First-principles data

DFT-PBEsol predicts that the (010) surface of VTaO4 in Cmmm (13.3 Å film) has a nearest-neighbor distance averaged over all atoms of 1.946 Å, an extent of the slab's atomic coordinates along the surface normal of 12.67 Å and a shortest interatomic distance of 1.870 Å.
DFT-PBEsol predicts that stishovite (SiO2) in P42/mnm has a length of lattice vector a of 4.197 Å and a c-axis lattice parameter of 2.679 Å. Experimentally, it has a = 4.18 Å (stishovite, 296 K, X-ray diffraction).